DFT results

ZrS2, sheet by DFT (LDA) → VBM depth below vacuum 6.38 eV